Computed values

At the r2SCAN level, an O vacancy with 2 N in place of 2 O beside it near the interface of HfO2 on Si(001) (0.3 Å into the amorphous HfO2 from interface 1, the upper (001) face of Si against HfO2) (remark: one site in one model; the defect moves or rebonds away from this site; a nearby site is lower; includes a wider rearrangement of the stack; not checked against measurements) shows a passivation reaction energy (negative if exothermic) exchanging atoms with N₂ molecules and O₂ molecules at a Fermi level at mid-gap of Si of 4.31 eV.